Calculated properties

| crystal | system | method | remark | oxygen-17 isotropic hyperfine coupling (HFC) [MHz] | ¹⁷O hyperfine coupling Axx (smallest-magnitude principal value) [MHz] | oxygen-17 principal hyperfine parameter A of intermediate magnitude [MHz] | ¹⁷O hyperfine coupling Azz (largest-magnitude principal value) [MHz] |
|---|---|---|---|---|---|---|---|
| underdense amorphous InGaZnO4 of density 5.24 g/cm³ | O atom (neighbours Ga at 1.87 Å (which has 3 O), Ga at 2.01 Å (5 O), In at 2.02 Å (4 O); 3.29 Å from the defect) at an O vacancy (charge +1; the missing O was bonded to 1 Ga and 3 Zn; nearest metals Ga at 1.8 Å, Zn at 2.5 Å, Zn at 2.5 Å, Zn at 2.7 Å and Zn at 3.7 Å) | HSE06 on r²SCAN geometries | not checked against measurements; a learned potential made the glass; this form is never the stable one in HSE06 | -54.0 | -44.5 | -45.5 | -72.0 |